Calculated properties

When an isolated neutral Co–Lu atom pair (most stable electronic state found, E = 0 for the dissociated atoms) is calculated with scalar-relativistic PBE0 (remark: not checked against measurements), the two-body interaction energy at 0.3 Å separation is 10467.6 eV, the two-body interaction energy at 0.35 Å separation is 6927.6 eV, the two-body interaction energy at 0.4 Å separation is 4664.6 eV, the two-body interaction energy at 0.45 Å separation is 3227.0 eV, the two-body interaction energy at 0.5 Å separation is 2296.4 eV and the two-body interaction energy at 0.6 Å separation is 1227.5 eV.
We ran LAK + Boltzmann transport with a constant mean free path on BaCuN [C2/c] (r2SCAN-relaxed structure, b < c < a) (remark: the same calculation in r2SCAN missed its lab check; its Fermi surface is small, so slight doping could change this greatly; it has a gap, or nearly one, in some functional, so may be no metal; so anisotropic that a polycrystal's value can lie far from the mean) and found that its low-field ordinary Hall constant at 295 K, averaged over field directions (positive if hole-like) is -1610 ×10⁻¹⁰ m³/C.